Simulation summary

r2SCAN predicts that Co₇Ti₅ [P-3m1, no. 164] has a shortest Co–Co bond length of 2.34 Å and a d_NN(Ti–Co) of 2.41 Å.
r²SCAN+U predicts that MnNbO3F [P21/m] has a net spin moment of 0.00 μB per atom.
HSE06 predicts that MgMnBr4 [P2/m] has a computed E_gap of 4.47 eV.
r²SCAN+rVV10 predicts that Rb₂B₂S₇ [C2/c, no. 15] has a distance to the convex hull of 0.0 meV atom⁻¹, an energy of cohesion of 4.04 eV/atom and a density ρ of 2.64 g/cm3.
r²SCAN+rVV10 predicts that Na₃BiO(OH)₄·2H₂O [P-1, no. 2] has an elastic constant C24 of -0.5 GPa, an elastic constant C25 of 0.2 GPa, an elastic constant C26 of 4.4 GPa, an elastic constant C34 of -2.4 GPa, an elastic constant C35 of -3.0 GPa and an elastic constant C36 of 2.6 GPa.
r2SCAN predicts that In7GeIrO8 [F-43m] has an avg. Bader charge (In) of 1.35 e, an avg. Bader charge (Ge) of 2.42 e, an avg. Bader charge (Ir) of -1.41 e and an avg. Bader charge (O) of -1.31 e.
r2SCAN gives Ga₂CuNi₄La [R-3m, no. 166] a resistivity–mean free path product along the worst axis of 19.3 ×10⁻¹⁶ Ω m².
r2SCAN gives Rh₄Mg₃Lu [R-3m, no. 166] an electric field gradient (EFG) V_zz at lutetium nuclei of 0.18 ×10²¹ V/m², an asymmetry parameter η of the Lu EFG tensor of 0.00, an absolute value of the nuclear quadrupole coupling constant of lutetium of 14.9 MHz and a highest ν_NQR(Lu) of 3.20 MHz.